First-principles data

Task: estimate the r2SCAN on HSE06 geometries result for the vacancy–Zn complex (VAl–ZnAl) in wurtzite AlN (charge 0, spin 1, about Cs symmetry, nucleus: N with 3 Al at 1.88 to 1.90 Å, 3.55 Å from the atom with the most spin, mean of 2 alike) (remark: the ground state is unsure; may be spin-contaminated; in a test radical the isotropic part was over 25% off the all-electron value).
Answer: isotropic hyperfine parameter A_iso of ¹⁴N 24.4 MHz and ¹⁴N anisotropic hyperfine constant b (A∥ = a + 2b) 18.5 MHz

Q: What does HSE06 ΔSCF on r2SCAN+rVV10 geometries give for a Si atom (in SiH2; bonded to 2 H, and to 2 O of the surface) of the adsorbed product of the step O-H* + O-SiH2Cl* → (O)2SiH2* + HCl (earlier: SiH2Cl2 binds at O-H and loses Cl as HCl) on OH/H-terminated Si(100)-(2×1) (one of each per dimer, all OH on the same side of the dimer row) (at a coverage of 0.85/nm²) (remark: not checked against measurements; the surface is metastable, as it has a lower form; the product may have lower forms)?
A: The Si 2p3/2 BE shift relative to gas-phase SiH2Cl2 (Si bonded to 2 H and 2 Cl) is -2.46 eV.

Task: estimate the LC-ωPBE-D3(BJ)/SMD//B3LYP-D4 result for the aqueous oxidation of the Si-Si bond of SiHF2-SiH3 (a cluster model of silicon) by H2O2 with HF (3 further explicit waters, etchant at 1 mol/L, its parts already together, multistep oxidation) (remark: this method missed its lab check; in ωB97M-V/SMD it lies below a neighboring minimum, so is no barrier from that side).
Answer: G_rel of the Si–O bond-forming, H-transfer transition state TS1 (25 °C, zero at separated reactants) 36.4 kJ mol⁻¹

Task: estimate the optB86b-vdW result for a 3-layer stack of α-In2Se3-type Ga2Se3 (fourfold side down) in AbBcA BaAcB AbBcA stacking (stacking order: bottom → top, anions: uppercase) (remark: not checked against measurements; rough, as the gap is nearly or fully closed; sensitive to the choice of valence shells).
Answer: out-of-plane distance between the interfacial atomic planes of layers 1 and 2 from the bottom 3.161 angstrom and out-of-plane distance between the interfacial atomic planes of layers 2 and 3 from the bottom 3.163 angstrom

Q: What does LAK on r2SCAN geometries give for a Zn atom (bonded to 5 O at 1.94 to 2.35 Å) in amorphous 1:3:2 indium-gallium-zinc oxide (pristine, quenched model 6) (remark: such values missed their lab check; a learned potential made the glass)?
A: The ⁶⁷Zn quadrupole coupling constant (C_Q) is -9.2 MHz.

Q: What does ωB97M-V//ωB97X-D3(BJ) give for the product complex of the gas-phase protolysis GaF2I + HI → GaFI2 + HF (singlet) (remark: not checked against measurements)?
A: The ΔH_298 with respect to the isolated reactants is -73.5 kJ mol⁻¹.

Task: estimate the binary-encounter-Bethe (BEB) theory on G0W0 levels//ωB97X-D3(BJ) result for gaseous MoO2Cl(NH2) (name: amidochlorodioxomolybdenum) (remark: not checked against measurements).
Answer: electron-impact total ionization cross section (TICS) at 100 eV 13.1 Å², electron-impact total ionization cross section (TICS) at 200 eV 10.9 Å², electron-impact total ionization cross section (TICS) at 500 eV 6.62 Å² and electron-impact total ionization cross section (TICS) at 1000 eV 4.07 Å²

Q: What does r2SCAN+rVV10 give for a shorted capacitor of polar (Pca21) Hf0.5Zr0.5O2 (111) between Pt(111) electrodes (6 cation planes thick, ordered alloy, fcc Pt strained to fit the film, abrupt single-domain model, polarization counted from cubic fluorite, with 1/2 O removed and 1/2 N added for each outermost cation at its top interface, polarized away from the top interface, at the interface that the polarization points toward) (remark: not checked against measurements)?
A: The interfacial separation (outermost film cations to first electrode plane) is 2.73 angstrom, the Δz_buckling (first electrode layer) is 0.35 angstrom, the net Bader charge on the half of the electrode adjacent to the interface is -1.78 e/nm², the average net charge on the film's outermost oxygen atoms from Bader analysis is -1.22 e and the maximum protrusion of film oxygen beyond the film's outermost cations is 0.81 angstrom.

Q: What does HSE06 on r2SCAN+rVV10 geometries give for Si in place of Hf at the 180° domain wall on (010) in polar orthorhombic (Pca21) Hf0.5Zr0.5O2 (with the tetragonal pattern reversed and the polar layers in register, which is locally Pbca, cations ordered in planes that alternate along c, at +1% biaxial strain across the polar axis, charge 0, defect at (0, 0, 0) of the non-polar parent's cell, one defect per 53 Å² of wall) (remark: not checked against measurements)?
A: The defect–domain-wall binding energy (positive = attractive) is -0.033 eV and the energy difference between the two domains (absolute value) is 0.000 eV.

Task: estimate the PBEsol on HSE06 geometries result for the vacancy–Be complex (VGa–BeGa) in monoclinic Ga2O3 (charge -1, spin 1/2, on the Ga site with 4 O at a mean 1.84 Å and the Ga site with 6 O at a mean 2.00 Å, about C1 symmetry, nucleus: Be with 3 O at 1.54 to 1.61 Å, part of the defect, 4.51 Å from the atom with the most spin) (remark: this charge is never the stable one; the ground state is unsure).
Answer: isotropic hyperfine coupling constant for ⁹Be 0.02 MHz, ⁹Be anisotropic hyperfine parameter b (A∥ = a + 2b) -0.18 MHz, ⁹Be nuclear quadrupolar coupling constant CQ 1.95 MHz and ∫(ρ↑ − ρ↓) dV over the atom's Voronoi cell 0.000 electrons

Task: estimate the r2SCAN on r2SCAN+rVV10 geometries result for a surface Co atom (bonded to H and 9 Co; level with the adsorbate-free surface's top heavy atom; one of 4 alike) beside reacted H2Se (split into Se (on Co) and 2 × H (on Co)) on clean Co(0001) (at a coverage of 1.19/nm²) (remark: other products may be lower).
Answer: Bader atomic charge q(Co) in the electronic ground state 0.07 e, final-state Bader charge of Co, including the core-hole charge -0.05 e, site-resolved Co spin moment in the electronic ground state 1.80 μ_B and m_spin at the Co site (core hole present) 0.46 μ_B

Q: What does rev-vdW-DF2 give for a 6-atom iron cluster supported on the bare (10-10) surface of wurtzite ZnO (lowest-lying isomer found, unreacted with the support) (remark: the same calculation in r2SCAN+rVV10 missed its lab check; a larger cell may hold a lower, longer shape; rests on an intact structure that is metastable against reacting with the surface; the flat form isn't level)?
A: The −E_form per atom of the adsorbed cluster, relative to isolated adatoms (positive = stable) is 1.08 eV, the energy cost of splitting off one atom as an isolated adatom is 1.21 eV, the excess energy per atom relative to the bulk metal is 1.53 eV, the Eb/n relative to isolated gas-phase atoms (positive = bound) is 3.50 eV, the E_frag (4 + 2 atoms, fragments adsorbed) is 1.95 eV and the E_frag (3 + 3 atoms, fragments adsorbed) is 1.58 eV.

Q: What does rev-vdW-DF2//r2SCAN+rVV10 give for SiHCl3 adsorbed on bare hexagonal La2O3(0001) (coverage 0.83 per nm², reacted: split into SiHCl2 (on La and O) and Cl (on La), 1 Si-Cl bond opened) (remark: not checked against measurements; other products may be lower)?
A: The reactive adsorption energy from the gas (negative if exothermic) is -2.24 eV.

Task: estimate the transition-state theory on HSE06-D3(BJ)//r2SCAN+rVV10 with a ωB97M-V cluster correction result for the reaction Ge-H* + Si2Cl6 → Ge-Cl* + SiH(SiCl3)Cl2 (ligand's swap with surface hydrogen; SiCl3 = trichlorosilyl) on Ge(100)-(2×1) with H-Ge-Ge-H surface dimers (1.28 nm² surface cell) (remark: not checked against measurements).
Answer: base-10 logarithm of the rate constant (s⁻¹) at 300 °C, with the adsorbed state as the initial state -0.4 and base-10 logarithm of the rate constant (s⁻¹) at 400 °C, with the adsorbed state as the initial state 1.6

Q: What does r2SCAN give for the Sc–O complex (ScSi–OC) in 4H-SiC (4H polytype, +1 charge state, C site with 4 Si neighbors at 1.88–1.90 Å and Si site with 4 C neighbors at 1.88–1.89 Å) (remark: such values missed their lab check)?
A: The initial-state C 1s BE shift vs. the perfect crystal (avg. of 2 atoms, 3.2 Å from defect center) is 0.70 eV, the initial-state Si 2p BE shift vs. the perfect crystal (avg. of 2 atoms, 3.3 Å from defect center) is 0.24 eV, the initial-state C 1s BE shift vs. the perfect crystal (avg. of 2 atoms, 3.5 Å from defect center) is 0.65 eV and the initial-state C 1s BE shift vs. the perfect crystal (avg. of 2 atoms, 3.7 Å from defect center) is 0.57 eV.

Task: estimate the r2SCAN+rVV10 result for the reaction N2H4 → NH2* + NH2* (dissociative adsorption) on clean Cu(111) (0.88 nm² surface cell) (remark: not checked against measurements).
Answer: binding energy before reaction (negative if bound) -0.98 eV and ΔE_rxn from the separated reactants to the product -2.11 eV

Task: estimate the r2SCAN+rVV10 result for the ligand transfer F* + SiCl(CH3)3 → Cl* + SiF(CH3)3, which hands Cl to a top Si atom (originally bonded to 3 O and 1 F) on amorphous SiO2 film surface carrying 4.1 fluorine atoms per nm² (1.45 nm² surface cell) (remark: one patch of a glass that a learned potential made; the surface is metastable, as it has a lower form).
Answer: chlorine-silicon distance in the transition-state geometry, for the bond that forms 2.16 angstrom, silicon-fluorine distance in the transition-state geometry, for the bond that forms 2.05 angstrom, r(Si-Cl) at the TS, bond broken 2.52 angstrom, r(F-Si) at the TS, bond broken 1.82 angstrom and lower-bound estimate of the imaginary harmonic frequency at the transition state 158 cm^-1

Q: What does r2SCAN on r2SCAN+rVV10 geometries give for the reaction La-O + H2S → La-SH + H-O of one molecule with one La-O bond in La2Si2O7 in non-crystalline form (one scissile bond of 2.41 Å picked for a low-energy TS, attacked La centre bearing 7 O, departing O bearing 1 Si and 2 La at 97° and 121° to the scissile bond) (remark: the same calculation in r2SCAN+rVV10 missed its lab check on reaction energies; a learned potential made the glass; other bonds change too; the search is unsure in glasses with a metal; the attacked bond doesn't fully break)?
A: The energy of reaction from the separated gas molecule and glass, negative when energetically favored is -0.33 eV.

Task: estimate the r2SCAN+rVV10 result for polar orthorhombic (Pca21) ZrO2 with S on 3.12% of the anion sites (σ = 0, Zr32O62S2 cell, lowest unconstrained +P → −P path found for 32 f.u.) (remark: not checked against measurements).
Answer: ΔEsw (switching barrier) 32.0 meV per formula unit

Q: What does r2SCAN+rVV10 give for the reaction B-O + H2S → B-SH + H-O of one molecule with one B-O bond in borophosphosilicate glass with three B and two P to 14 Si (modelled as Si28B6P4O75) (mean over 3 typical bonds) (remark: barely checked against measurements; the glass is a bond-switching model; probably about 0.2 eV too low, to judge by coupled cluster on molecules; at some sites the attacked bond doesn't fully break)?
A: The energy of the transition state with respect to the separated reactants (free molecule and glass) is 1.81 eV and the ETS − E(lowest state of the molecule beside the bond) is 1.89 eV.

Task: estimate the HSE06-D3(BJ)//r2SCAN+rVV10 result for the etch step *TiF3 + HF(g) → *TiF3-F + H (on 1 O), where F is shared with Ti, Sr and Sr (HF splitting its H-F bond; once the site has reacted with 3 HF) on bare tetragonal SrTiO3(001), TiO2-ended (1.21 nm² cell) (remark: not checked against measurements).
Answer: Ea from an intermediate 0.60 eV and energy of the TS referenced to the separated reactants -0.52 eV

Q: What does r2SCAN give for a pair of substitutional Cl and S atoms on the Mo sublattice of Mo in Im-3m (108 sites, pair separation 2.84 Å, site-to-site distance 2.73 Å, zero shared host neighbours) (remark: this method missed its lab check on indium's pairs in Cu and Ag)?
A: The binding energy (positive for attraction) is 0.960 eV.

Q: What does r2SCAN give for an O atom (bonded to 3 In; 2.98 Å from the defect) at an O vacancy with one H 2.6 Å away (charge -1; as H on metal; the missing O was bonded to 3 In; the metals nearest to the vacant site are In at 1.7 Å, In at 1.8 Å, In at 2.3 Å, In at 3.1 Å and Ga at 3.4 Å) in amorphous 2:1:1 indium-gallium-zinc oxide (remark: not checked against measurements; a learned potential made the glass; it may ionize in a larger cell; metals trap two of the electrons, and in HSE06 such forms are almost never as stable as charge +1; without the cell's charged background, about 0.2 eV higher per unit of positive charge; with the core hole its sign may differ)?
A: The initial-state ΔBE(O 1s) vs. the O mean in the defect-free film is -0.57 eV and the initial-state O 1s core-level binding energy shift relative to the same atom in the defect-free structure is 0.05 eV.

Task: estimate the PBEsol result for InAs in F-43m (shear plane (110), shear direction [1-10], remaining stresses zero).
Answer: true stress in shear at 21% strain 2.98 GPa, true stress in shear at 24.5% strain 3.26 GPa, true stress in shear at 28% strain 3.48 GPa, true stress in shear at 31.5% strain 3.59 GPa, true stress in shear at 35% strain 3.58 GPa and true stress in shear at 38.5% strain 3.52 GPa